DFT results

At the DFT-r2SCAN level, Mg4V2O9 (magnesium vanadium oxide) (P-3c1, trigonal) shows a √⟨u²⟩ per Cartesian component for Mg at 298 K of 0.077 Å, a √⟨u²⟩ per Cartesian component for V at 298 K of 0.070 Å and a √⟨u²⟩ per Cartesian component for O at 298 K of 0.075 Å.